{"formula": "ordered GeS₀.₄Se₀.₆", "sg": "C2/m", "case": "under an applied pressure of 0.5 GPa", "xc": "r2SCAN", "cell volume per atom [A^3/atom]": 20.9}